We ran optB88-vdW//rev-vdW-DF2 on the dissociation of adsorbed NO into adsorbed N and O on Mo(110) (remark: the same calculation in rev-vdW-DF2 missed its lab check; no saddle was found on the path) and found that its energy of the proposed path's top above the adsorbed reactant is 0.00 eV.